crystal  space group  case  theory  remark  result
gaseous Te(SH)2  -  name: bis(sulfanyl)tellurium  ωB97M-V//ωB97X-D3(BJ)  not checked against measurements  IE_v 8.79 eV; adiabatic ionization energy 8.32 eV; adiabatic electron affinity E_ea 1.38 eV; vertical detachment energy of the anion 2.69 eV
Ge–Ge bond rupture on OH⁻ attack in aqueous medium (germanium represented by the cluster GeF3–GeH3)  -  with 3 extra explicit water molecules and 1 M etchant, via an associative route  r²SCAN-D4/SMD//B3LYP-D4  this method missed its lab check  free energy of the pre-reaction complex with respect to the isolated reactants at 25 °C 31.5 kJ mol⁻¹; free energy of the adduct intermediate relative to the isolated reactants at 25 °C -65.1 kJ mol⁻¹; Gibbs energy of the second transition state relative to the separated reactants (Ge-O forms, Ge-Ge breaks and H transfer, 25 °C) 60.1 kJ/mol; ΔG_PC relative to isolated reactants (T = 25 °C) -74.6 kJ mol⁻¹
Ru2Al3  I4/mmm, #139  substitutional copper on the aluminum site, Al 4e site  r²SCAN + defect scattering theory  not checked against measurements  average residual resistivity per at.% over crystal directions, dilute limit 17.2 μΩ cm per at.%; a-axis residual resistivity per atomic percent in the dilute limit 5.65 μΩ cm per at.%; c-axis residual resistivity per atomic percent in the dilute limit 40.2 μΩ cm per at.%
clean (101) facet of anatase-phase TiO2  -  ordered monolayer of the thiol C11H24S (R-SH → RS* + H*, R = undecyl, H* on a surface anion), grafting density 3.45 molecules/nm², 2 per simulation cell  r²SCAN+rVV10 on rev-vdW-DF2 geometries  this kind of calculation missed its lab check; such changes were mostly too negative; protons moved, so the layer isn't quite the equation's product  work function change upon coating (vacuum level shift, no band bending) -1.07 eV
O vacancy near the interface of HfO2/SiO2 on Si(001)  -  amorphous HfO2 side of the first SiO2/HfO2 boundary, interface 2, depth 3.5 Å, site coordinated to 3 Hf  DFT-HSE06  one site in one model; a metastable level; the glass itself may hold the carrier; a nearby site is lower; a lower state of another sort isn't counted; this method missed its lab check  ΔQ (+1/0) 3.6 amu^½ Å
α-TeO2  -  substitutional hafnium on the tellurium site  DD-RSH-CAM  this charge state isn't settled  d_NN(Hf–O) at q = +3 2.06 Å; Hf displacement from the ideal lattice site, charge state +3 0.94 Å; d_NN(Hf–O) at q = 0 1.91 Å; Hf displacement from the ideal lattice site, charge state 0 0.01 Å; d_NN(Hf–O) at q = -2 1.98 Å; Hf displacement from the ideal lattice site, charge state -2 0.20 Å
4H-SiC  -  substitutional antimony on the carbon site, polytype 4H, hexagonal C lattice position, uncharged, paramagnetic with 1 unpaired e⁻  DFT-PBEsol  from a small supercell, whose images affect the defect strongly; sensitive to a small gap between the defect's levels  stretching force constant between antimony and each of its 2 nearest silicon atoms 17.1 eV/Å²; Sb–Si stretching force constant for the 3rd to 4th nearest Si atoms 15.8 eV/Å²
InGaZnO4 (amorphous, low density, 4.75 g/cm³)  -  Ga atom (bonded to 4 O at 1.81 to 1.91 Å) (the highest in coupling of 3 such), defect-free quenched configuration #6  LAK on r²SCAN geometries  such values missed their lab check; a learned potential made the glass  ⁷¹Ga quadrupolar coupling constant C_Q 17.8 MHz
diamond cubic Si  Fd-3m  In on Si's site next to interstitial O, charge 0, spin 1/2, about Cs symmetry  DFT-HSE06  -  total spin population on the In atoms 0.14 electrons; total spin population on the O atoms 0.06 electrons; total spin population on the Si atoms 0.80 electrons
splitting of a free MoOBr molecule into neutral MoO and Br fragments  -  -  B2GP-PLYP-D3(BJ)//ωB97X-D3(BJ)  not checked against measurements  bond dissociation energy at 0 K 4.21 eV
Tb-doped monoclinic HfO2 (P21/c) with Tb on 12.5% of cation sites and charge-compensating vacancies on 3.12% of O sites  -  fully relaxed Hf28Tb4O62 supercell, one special quasi-random structure  DFT (LDA)  not checked against measurements  average high-frequency dielectric constant ε_∞ 4.86
clean CoSi2(111) surface with Si–Co–Si trilayer termination  -  surface Si atom (bonded to 3 Co and 3 Si, and to F of the adsorbate; 0.1 Å above the adsorbate-free surface's top heavy atom) beside reacted hexafluorobutadiene (split into C4F5 (on Co and Si) and F (on Si)), coverage = 0.91/nm2  PBEsol ΔSCF on r²SCAN+rVV10 geometries  its lab check passed, but had no case like this; other products may be lower  Si 2p3/2 core-electron binding energy (CEBE) from E_F on a scale anchored to one measured line 99.96 eV; XPS chemical shift of Si 2p3/2 from the substrate component 0.38 eV